Simulation summary

isolated Al adatom on a 1T-ZrS₂ monolayer; HSE06//r2SCAN+rVV10 (remark: the same calculation in r2SCAN+rVV10 missed its lab check on barriers; the program warned about an electronic state; may depend on the cell and k-mesh); hopping diffusion barrier E_hop along the lowest-barrier direction 0.167 eV
isolated Ti(ads) on biaxially strained Mo(110) (ε = −3%, compressive); PBEsol (remark: not checked against measurements); hopping diffusion barrier E_hop along the lowest-barrier direction 0.289 eV
isolated Mn(ads) on biaxially strained Au(111) (ε = −3%, compressive); r2SCAN+rVV10 (remark: not checked against measurements; the adatom is metastable, as it's lower once it enters or rearranges the surface); hopping diffusion barrier E_hop along the lowest-barrier direction 0.045 eV
single niobium adatom on bare WC(0001) ending in W; r2SCAN+rVV10 (remark: this method missed its lab check on barriers); hopping diffusion barrier E_hop along the lowest-barrier direction 0.400 eV
single Co adatom on the Cu(111) surface alloy with 25 at.% Mn in the outermost layer; PBEsol (remark: not checked against measurements; a lower route may have been missed; the added element's arrangement is assumed); hopping diffusion barrier E_hop along the lowest-barrier direction 0.201 eV
one cobalt adatom on a 1×1 commensurate ruthenium overlayer two atomic layers thick on Rh(111); PBEsol (remark: not checked against measurements; the added element's arrangement is assumed); hopping diffusion barrier E_hop along the lowest-barrier direction 0.324 eV
single Cr adatom on monolayer MoSe₂; PBEsol (remark: the same calculation in r2SCAN+rVV10 missed its lab check on barriers; a closer site of lower spin may have been missed); hopping diffusion barrier E_hop along the lowest-barrier direction 0.296 eV
single Ta atom adsorbed on Ir(100); RPBE (remark: the same calculation in r2SCAN+rVV10 missed its lab check on barriers); hopping diffusion barrier E_hop along the lowest-barrier direction 1.457 eV; energy barrier for the exchange mechanism with a surface atom 1.119 eV
single P atom adsorbed on Re(0001); r2SCAN+rVV10 (remark: this method missed its lab check on barriers); hopping diffusion barrier E_hop along the lowest-barrier direction 0.207 eV
Sn_1 on clean GaN(101̄0); r2SCAN+rVV10 (remark: this method missed its lab check on barriers); hopping diffusion barrier E_hop along the lowest-barrier direction 0.418 eV
single Ru adatom on bare rutile TiO2(110); HSE06//r2SCAN+rVV10 (remark: the same calculation in r2SCAN+rVV10 missed its lab check on barriers; the adatom is metastable, as it's lower once it enters or rearranges the surface; assumes that the spin changes freely along the path; depends on the slab's thickness); hopping diffusion barrier E_hop along the lowest-barrier direction 0.169 eV
one Pd adatom on a bare (010)-oriented NiSi surface (Pnma cell with its shortest axis along b); rev-vdW-DF2 (remark: the same calculation in r2SCAN+rVV10 missed its lab check on barriers; probably depends on the cell's size; the thin slab distorts; the surface is metastable, as it has a lower form); hopping diffusion barrier E_hop along the lowest-barrier direction 0.499 eV
Os_1 on clean InP(110); HSE06//r2SCAN+rVV10 (remark: the same calculation in r2SCAN+rVV10 missed its lab check on barriers; the adatom is metastable, as it's lower once it enters or rearranges the surface; it may sink or react before it hops; assumes that the spin changes freely along the path); hopping diffusion barrier E_hop along the lowest-barrier direction 1.040 eV
single Al atom adsorbed on Ag(110); RPBE (remark: the same calculation in r2SCAN+rVV10 missed its lab check on barriers); hopping diffusion barrier E_hop along the lowest-barrier direction 0.189 eV; second-lowest directional hopping barrier for surface diffusion 0.826 eV; energy barrier for the exchange mechanism with a surface atom 0.115 eV
Ta_1 on clean ZrN(100); rev-vdW-DF2 (remark: the same calculation in r2SCAN+rVV10 missed its lab check on barriers; the program warned about an electronic state); hopping diffusion barrier E_hop along the lowest-barrier direction 1.180 eV
one tungsten adatom on a 1×1 commensurate titanium overlayer two atomic layers thick on Ta(110); PBEsol (remark: not checked against measurements; a lower route may have been missed; the program warned about an electronic state; the added element's arrangement is assumed); hopping diffusion barrier E_hop along the lowest-barrier direction 0.485 eV
isolated Al adatom on Al(111) with 0.25 ML of Mn substituted into the surface layer; r2SCAN+rVV10 (remark: not checked against measurements; the adatom is metastable, as it's lower once it enters or rearranges the surface; the adatom is partly embedded, or the surface buckles under it; the added element's arrangement is assumed); hopping diffusion barrier E_hop along the lowest-barrier direction 0.094 eV; energy barrier for the exchange mechanism with a surface atom 0.461 eV
single Cu adatom on W(110) covered by one pseudomorphic Ru layer; PBEsol (remark: not checked against measurements; a lower route may have been missed; the clean slab's structure differs between functionals; the added element's arrangement is assumed); hopping diffusion barrier E_hop along the lowest-barrier direction 0.635 eV
single Zn atom adsorbed on Nb(110); r2SCAN+rVV10 (remark: this method missed its lab check on barriers); hopping diffusion barrier E_hop along the lowest-barrier direction 0.141 eV
a single Na adatom on Pd(111); RPBE (remark: the same calculation in r2SCAN+rVV10 missed its lab check on barriers; the slab's magnetism may be an artefact); hopping diffusion barrier E_hop along the lowest-barrier direction 0.019 eV
a single Mg adatom on bare TiC(100); rev-vdW-DF2 (remark: the same calculation in r2SCAN+rVV10 missed its lab check on barriers); hopping diffusion barrier E_hop along the lowest-barrier direction 0.221 eV
a single Ni adatom on bare wurtzite ZnO(10-10); r2SCAN+rVV10 (remark: this method missed its lab check on barriers; the adatom is metastable, as it's lower once it enters or rearranges the surface); hopping diffusion barrier E_hop along the lowest-barrier direction 0.314 eV; second-lowest directional hopping barrier for surface diffusion 1.319 eV
single Ti atom adsorbed on Ni(100); r2SCAN+rVV10 (remark: this method missed its lab check on barriers); hopping diffusion barrier E_hop along the lowest-barrier direction 0.526 eV; energy barrier for the exchange mechanism with a surface atom 1.173 eV
a single Ag adatom on Si(111), with one F on each top Si atom; r2SCAN+rVV10 (remark: this method missed its lab check on barriers; may depend on the cell and k-mesh; an idealized termination); hopping diffusion barrier E_hop along the lowest-barrier direction 0.159 eV
a single Ti adatom on monolayer WS2; r2SCAN+rVV10 (remark: this method missed its lab check on barriers; the adatom is metastable, as it's lower once it enters or rearranges the surface; it may sink or react before it hops); hopping diffusion barrier E_hop along the lowest-barrier direction 0.414 eV
isolated Zn adatom on a 1T-HfS₂ monolayer; rev-vdW-DF2 (remark: the same calculation in r2SCAN+rVV10 missed its lab check on barriers); hopping diffusion barrier E_hop along the lowest-barrier direction 0.029 eV
a single Ti adatom on diamond(111), with one H on each top C atom; rev-vdW-DF2 (remark: the same calculation in r2SCAN+rVV10 missed its lab check on barriers; a barrier under about 0.01 eV isn't resolved); hopping diffusion barrier E_hop along the lowest-barrier direction 0.005 eV
a single Sn adatom on bare RuAl(110); r2SCAN+rVV10 (remark: this method missed its lab check on barriers; the program warned about an electronic state; the slab's magnetism may be an artefact); hopping diffusion barrier E_hop along the lowest-barrier direction 0.784 eV
isolated Co adatom on Co(0001) with 0.25 ML Cl; RPBE (remark: not checked against measurements; the adatom is only metastable, as it can enter the surface; a lower route may have been missed; the adatom is metastable, as it's lower once it enters or rearranges the surface; it may sink or react before it hops; the added element's arrangement is assumed); hopping diffusion barrier E_hop along the lowest-barrier direction 0.533 eV
a single Cu adatom on monolayer 1T-HfSe2; HSE06//r2SCAN+rVV10 (remark: the same calculation in r2SCAN+rVV10 missed its lab check on barriers; the program warned about an electronic state; may depend on the cell and k-mesh); hopping diffusion barrier E_hop along the lowest-barrier direction 0.449 eV
one Na adatom on a single-layer h-BN sheet; rev-vdW-DF2 (remark: the same calculation in r2SCAN+rVV10 missed its lab check on barriers; a barrier under about 0.01 eV isn't resolved); hopping diffusion barrier E_hop along the lowest-barrier direction 0.002 eV
In_1 on clean AlN(101̄0); r2SCAN+rVV10 (remark: this method missed its lab check on barriers); hopping diffusion barrier E_hop along the lowest-barrier direction 0.115 eV; second-lowest directional hopping barrier for surface diffusion 0.901 eV